| formula | space group | case | method | result |
|---|---|---|---|---|
| TaCs₃S₄ | Pnma, #62 | - | an optimally tuned hybrid (PBE-based) | tuned fraction of short-range exact exchange 29.3 %; spread of the Wannier function used for tuning 2.73 Å² |
| CrNa₂Cl₄ | P2₁/c, #14 | - | r²SCAN+rVV10 | maximum atomic magnetic moment μ_max 3.42 μ_B; net magnetization 0.00 T; energy change from FM to the most stable non-FM ordering -4 meV per magnetic atom |
| cubic perovskite BeRbF₃ | - | - | DFT-PBE | calculated density 4.38 g/cm^3; E_compound − E_competing phases 471 meV/atom; cohesive energy per atom 4.26 eV/atom |
| AgAlO2 | Pna21 | - | r²SCAN+rVV10 | ΔH_f -2.12 eV/atom |
| HgTl₂S₂ | Ibam, #72 | spin polarization neglected | r²SCAN+rVV10 | calculated density 7.94 g/cm^3; cohesive energy per atom 2.57 eV/atom |
| Mo₂As₃ | C2/m, #12 | - | DFT-r2SCAN | net spin moment 0.00 μ_B/atom |
| magnesium heptaboride (MgB₇) | Imma, #74 | - | r²SCAN+rVV10 | net spin moment 0.00 μ_B/atom |
| yttrium oxide iodide (YOI) | R3̄m, #166 | - | HSE06+D3 | calculated electronic band gap 3.09 eV |